DFT results

Formula; Space group; System; Method; Remark; Hole mass (harmonic mean over directions) [m_e]
ordered Si₀.₅Ge₂.₅N₄; Pm, #6; +0.75% biaxial strain parallel to (010); DFT-r2SCAN; doubtful; 3.978